* GaAs (gallium arsenide) (F-43m, no. 216), periodically ordered alloy containing 1 Sb_As per 8 As lattice sites, neutral Ga8As7Sb cell of symmetry F-43m, in shear on (111) along [11-2], other stresses relaxed: r2SCAN meta-GGA strain energy at 42% shear strain 276.2 meV per atom, strain energy at 45.5% shear strain 302.9 meV per atom
* amorphous Al2O3 with 7.2 OH per 100 Å² of surface, reaction O-[C3H9Si]* + MoO2Cl2 → O-MoO2Cl* + [C3H9Si]Cl at a full inhibitor layer of (diethylamino)trimethylsilane (bound by SiMe3(NEt2) + H* → SiC3H9* + C4H11N; 2.7 per nm²), less one molecule per cell,, 1.11 nm² cell, gas at 10 Pa: transition-state theory on r2SCAN+rVV10 (remark: not checked against measurements; one patch of a glass that a learned potential made; the slab has a lower form; with estimated vibrations) log10 of the site-normalised net rate (s⁻¹) at 250 °C, parallel reactions not considered -4.1, log10 of the site-normalised net rate (s⁻¹) at 400 °C, parallel reactions not considered -3.6, log10 of the site-normalised net rate (s⁻¹) at 550 °C, parallel reactions not considered -3.2
* Al4 cluster adsorbed on the clean (-111) surface of monoclinic HfO2, lowest form found, unreacted with the surface: r2SCAN+rVV10 (remark: this method missed its lab check; rests on an intact structure that is metastable against reacting with the surface) Eb = [n E_adatom/slab − E_cluster/slab − (n − 1) E_slab]/n 0.45 eV, energy cost of splitting off one atom as an isolated adatom 0.83 eV
* amorphous SiO2 with 4.1 OH per 100 Å² of surface, reaction O-H* + Mo(NMe2)4 → O-Mo(NMe2)3* + HNMe2 (Mo(NMe2)4 = tetrakis(dimethylamido)molybdenum) at a full inhibitor layer of (dimethylamino)trimethylsilane (bound by SiMe3(NMe2) + H* → SiC3H9* + C2H7N; 2.8 per nm²), less one molecule per cell,, 1.45 nm² cell: rev-vdW-DF2//r2SCAN+rVV10 (remark: not checked against measurements; its electronic state is in doubt; one patch of a glass that a learned potential made; the slab has a lower form) energy of the adsorbed products relative to the separated reactants -0.70 eV